## monoclinic HfO2 (P21/c), vacancy of O, charge -1, spin 1/2, on the O site with 4 Hf at a mean 2.20 Å, about C1 symmetry, nucleus: Hf with 6 O at 2.02 to 2.29 Å, 3.27 Å from the atom with the most spin
DD-PBE0 on HSE06 geometries results
remark: hardly checked against measurements for such a metal; the orbital term is left out, and may be large; the isotropic part lacks core polarization
A$_{iso}$(¹⁷⁷Hf): -3.00 MHz
axial part (A∥ − A$_{iso}$)/2 of the ¹⁷⁷Hf hyperfine tensor: 3.56 MHz

## monoclinic ordered Hf$_{0.5}$Zr$_{0.5}$O$_{2}$ (Pc, #7), H–F defect pair ($\mathrm{H_{i}}$–$\mathrm{F_{O}}$), polar orthorhombic phase, Hf and Zr in alternate (001) planes, charge +1, spin 1/2, on the O site with 1 Hf and 2 Zr at a mean 2.11 Å, about C1 symmetry, nucleus: Hf with 7 O at 2.05 to 2.24 Å, 3.4 Å from the atom with the most spin
DD-PBE0 on HSE06 geometries results
remark: hardly checked against measurements for such a metal; this charge is never the stable one; the isotropic part lacks core polarization
A$_{iso}$(¹⁷⁷Hf): 26.7 MHz
axial part (A∥ − A$_{iso}$)/2 of the ¹⁷⁷Hf hyperfine tensor: -0.85 MHz

## tetragonal HfSiO$_{4}$ (I4$_{1}$/amd, #141), antisite Si on the Hf sublattice (SiHf), charge +2, spin 1, about C1 symmetry, nucleus: Hf with 8 O at 2.05 to 2.56 Å, 4.07 Å from the atom with the most spin
DD-PBE0 on HSE06 geometries results
remark: a lower, rearranged state exists; the isotropic part lacks core polarization
A$_{iso}$(¹⁷⁷Hf): -8.22 MHz
axial part (A∥ − A$_{iso}$)/2 of the ¹⁷⁷Hf hyperfine tensor: 0.28 MHz

## diamond cubic Si (Fd-3m), interstitial Hf, charge 0, spin 1, about C3v symmetry, nucleus: Hf with 10 Si at 2.47 to 2.82 Å, part of the defect and with the most spin
r²SCAN on HSE06 geometries results
remark: hardly checked against measurements for such a metal; the ground state is unsure; sensitive to the k-mesh; rough, as it's sensitive to the k-mesh; the orbital term is left out, and may be large; the isotropic part lacks core polarization
A$_{iso}$(¹⁷⁷Hf): 6.61 MHz
axial part (A∥ − A$_{iso}$)/2 of the ¹⁷⁷Hf hyperfine tensor: -1.40 MHz